{"formula": "PdNi5", "sg": "P-62m", "xc": "v2-sregTM", "DOS within ~0.2 eV of E_F [states/eV per atom]": 1.706, "spin polarisation of the electronic states near the Fermi level [%]": -82.45, "maximum local spin moment [μ_B]": 0.710}
{"formula": "(100)-oriented TiRh2 surface", "sg": "Pnma", "case": "10.5 Å thick", "xc": "PBEsol", "DOS within ~0.2 eV of E_F [states/eV per atom]": 0.814}
{"formula": "Fe3Si4", "sg": "C2/m", "case": "(010) surface, 9.0 Å film", "xc": "HSE06", "DOS within ~0.2 eV of E_F [states/eV per atom]": 0.281, "spin polarisation of the electronic states near the Fermi level [%]": -5.64, "maximum local spin moment [μ_B]": 2.856}
{"formula": "(100)-oriented FePtNi2 surface", "sg": "I-4m2", "case": "5.4 Å thick", "xc": "r2SCAN+rVV10", "DOS within ~0.2 eV of E_F [states/eV per atom]": 0.933, "spin polarisation of the electronic states near the Fermi level [%]": -69.79, "maximum local spin moment [μ_B]": 3.425}